First-principles data

[HISS] Si dangling bond (backed by two Si and one O) with added O near the interface of HfO2/SiO2 on Si(001), 0.6 Å below the upper SiO2/Si(001) interface (interface 1), in the Si (remark: one site in one model; shallow levels aren't counted; a lower structure may be missing; the passivant also bonds to other atoms; the defect moves or rebonds away from this site): charge state of lowest formation energy with EF at the silicon valence band edge = 1 e, equilibrium charge state at EF = EC in Si = -1 e
[HISS] oxygen vacancy near the HfO2/Si(001) interface, a-HfO2 region, 6.5 Å from interface 1 (top face of Si(001) facing HfO2) (remark: one site in one model; shallow levels aren't counted; a lower structure may be missing): charge state of lowest formation energy with EF at the silicon valence band edge = 2 e, equilibrium charge state at EF = EC in Si = 1 e
[HSE06 hybrid DFT] an O vacancy with added H and NH2 near the interface of SiO2 on Si(001) (model 2), 0.8 Å into the Si from interface 1 (remark: one site in one model; shallow levels aren't counted; a lower structure may be missing): charge state of lowest formation energy with EF at the silicon valence band edge = 2 e, equilibrium charge state at EF = EC in Si = 0.00 e